Calculations on Ti3RePt2 [P4/mmm] with HISS yield a calculated E_g of 0.00 eV. With HSE12s+SOC, we obtain for orthorhombic niobium tungsten vanadium carbide NbW2VC4 [Cmm2, no. 35] a calculated E_g of 0.00 eV. With TASK, we obtain for rhombohedral CdGaAsSe [R3m, no. 160] a calculated E_g of 1.21 eV. Calculations on tetragonal ordered In0.5Ga0.5S [I4/mcm, no. 140] with WC yield a calculated E_g of 0.00 eV. With r2SCAN+rVV10, we obtain for monoclinic HfSnZrSe5Te [Cm, no. 8] a calculated E_g of 0.00 eV. With optB88-vdW, we obtain for orthorhombic copper scandium oxide CuScO2 [Pna21, no. 33] (using the CuGaO2 cell parameters) a calculated E_g of 1.31 eV. Experimentally, unstrained CuScO2 (phase not stated) has a band gap of 3.5 eV. With hybrid DFT (HSE06), we obtain for MgZn3S2Te2 [R3m] a calculated E_g of 1.46 eV. Calculations on tetragonal gadolinium tin carbide GdSnC [P4/nmm, no. 129] (using the GdSnO cell parameters) with PBEsol+SOC yield a calculated E_g of 0.00 eV. Calculations on tetragonal titanium zinc carbide Ti6Zn2C [P4/mmm, no. 123] with hybrid DFT (HSE06) yield a calculated E_g of 0.00 eV. With M11, we obtain for orthorhombic Pb2MgSSe2 [Imm2, no. 44] (uniaxial strain ε = +1.5% along [100]) a calculated E_g of 5.41 eV. With LMBJ, we obtain for orthorhombic Li3PSe4 [Pmn21, no. 31] (pressurized to 1.5 GPa) a calculated E_g of 2.68 eV. Calculations on trigonal ordered Sr0.5Ca0.5AgP [P-3m1, no. 164] with DFT (PBEsol) yield a calculated E_g of 0.16 eV. Calculations on tetragonal hafnium telluride Hf3Te2 [I4/mmm, no. 139] ((001) plane strained biaxially by +1.5%, remaining dimensions unchanged) with r2SCAN-L yield a calculated E_g of 0.00 eV. With r2SCAN+SOC, we obtain for orthorhombic Nb-W-Rh-Cu compound NbWRhCu [Pmm2, no. 25] a calculated E_g of 0.00 eV. Calculations on orthorhombic Ga2AlN2P [Imm2, no. 44] with hybrid DFT (HSE06) yield a calculated E_g of 1.07 eV. Calculations on trigonal Hf2PtS4Se2 [P3m1, no. 156] with DD-r2SCANH yield a calculated E_g of 1.28 eV.